Formula, Space group, System, Theory, Remark, Result
tetragonal TiRh₂Al₃, "P4/mmm, #123", "(110) surface plane, 4.2 Å slab", SOGGA, -, work function φ 4.52 eV
trigonal Na₂Ta₂SeS₃, "P3m1, #156", -, GGA-PBEsol, -, unit-cell parameter a 3.390 Å; lattice constant c 14.41 Å; mass density 6.749 g cm⁻³; mean nearest-neighbor separation 2.573 Å; minimum distance between any two atoms 2.483 Å
GdFeO3-type YTiO₃, -, "chlorine at the oxygen position (5-fold site), 1 out of 24", vdW-DF2, "doubtful: the moment doesn't fit the electron count, so bands are partly filled on this k-mesh", net magnetic moment of the simulation cell (spin only) 7.524 μ_B; largest atomic spin magnetic moment 0.956 μ_B
tetragonal NaAlSe₂, "I4/mcm, #140", "(100) surface plane, 7.5 Å slab", r2SCAN+D3(BJ)-ATM, -, theoretical VBM–CBM gap 3.28 eV
rhombohedral Ca₂Pd₃Ag, "R3̄m, #166", "neutral silver vacancy defect, relative to the pure elements, supercell of 24 atoms", GGA-PBEsol, -, formation energy 1.50 eV
monoclinic Nb₄Co₃Ni₃Al₂, "Pm, #6", -, GGA-PBEsol, -, density of states N(E) averaged over approximately E_F ± 0.4 eV 1.177 states/eV per atom; VRH shear modulus G 101.3 GPa; modulus of elasticity (Hill average) 262.8 GPa; highest Γ-point phonon frequency of the simulation cell 445.4 cm-1; Poisson's ratio (Voigt–Reuss–Hill average) 0.297; polycrystalline longitudinal elastic wave velocity v_l 6.499 km s⁻¹
Ga4AlP3Sb2, Cm, -, r2SCAN+SOC, -, m_e* 0.24 m₀
rhombohedral TaMoN, "R3m, #160", "(112̄0) surface plane, 7.4 Å slab", r²SCAN, -, E_surf 2.85 J m⁻²